At the DFT-r2SCAN level, diffusion of Ti along the Ir(111)–α-quartz SiO2(0001) coincidence boundary, SiO2 being O-terminated (matched at 13:4 surface cells, rotated by 13.9°, SiO2 strained by -0.4% and -0.4%) (remark: this method missed its lab check; an idealized interface) shows a migration energy of the Ti–vacancy pair on Ir sites along [-101] of 2.60 eV, a migration energy of the Ti–vacancy pair on Ir sites along [1-21] of 2.60 eV, a Ti interstitial(cy) migration barrier along [-101] of 2.15 eV and a Ti interstitial(cy) migration barrier along [1-21] of 2.15 eV.